First-principles data

Ge3Si2C (space group No. 44), -1.5% uniaxial strain along [001]; SevenNet-0 (machine-learned potential); volume: 17.7 Å³/atom